DFT results

Compound & Space group & Method & Formation energy [eV per atom] \\
\hline
CaAl2Si2-type As$_{2}$BaCd$_{2}$ & P$\bar{3}$m1 & r2SCAN meta-GGA & -0.80 \\